Calculated properties

Calculations on a slab cut parallel to the (100) plane of SrCdGeTe<sub>4</sub> (about 13 Å thick (on the ordered crystal's own axes), with S for the outermost Te) with DFT (PBE) yield an ionisation energy of 5.33 eV.
Calculations on the (11-20) surface plane of MnZnS<sub>2</sub> (P3m1) (5.8 Å film) with HSE06 hybrid DFT (remark: not the ground state) yield an ionisation energy of 6.06 eV.
With DFT-LDA, we obtain for the (010) surface plane of ordered Mg<sub>0.5</sub>Zn<sub>0.5</sub>O (Pmc2<sub>1</sub>) (5.6 Å film) an ionisation energy of 5.82 eV.
With DFT (PBE), we obtain for a 2D slab of platinum disulfide (PtS<sub>2</sub>) (P-3m1) (3 layers) an ionisation energy of 5.41 eV.
Calculations on the (110) surface plane of stishovite (silica) (5.9 Å film) with PBE+D3 yield an ionisation energy of 7.95 eV. Experiment gives SiO2 (amorphous) an ionisation energy of 9.4 eV.
With DFT (PBEsol), we obtain for the (11-20) surface plane of ordered Ga<sub>0.4</sub>Al<sub>0.6</sub>As (Cm) (6.0 Å film) an ionisation energy of 5.23 eV.
Calculations on the (11-20) surface plane of ordered In<sub>0.4</sub>Ga<sub>0.4</sub>Al<sub>0.2</sub>P (R3m) (6.0 Å film) with r2SCAN meta-GGA yield an ionisation energy of 5.64 eV.
Calculations on the (110) surface plane of B3 aluminum arsenide (16.2 Å film) with LAK yield an ionisation energy of 5.68 eV. Experimentally, AlAs (F-43m) has an ionisation energy of 6 eV.